DFT results

Crystal, Symmetry, System, Method, Remark, Result
an extra In atom in amorphous La2O3, -, "charge +3, Fermi level at mid-gap, mean over cells' lowest sites", PBEsol on r2SCAN geometries, not checked against measurements; a learned potential made the glass; the glass settled further in some cells; this method may prefer other sites, solution energy with respect to elemental bulk In 0.34 eV; E_sol (ref. free In atom) -2.39 eV
tungsten mononitride, Pm-3m, Cr substituting for W, PBEsol on r2SCAN geometries, not checked against measurements, dissolution energy of Cr with elemental bulk Cr and W as reference states 0.54 eV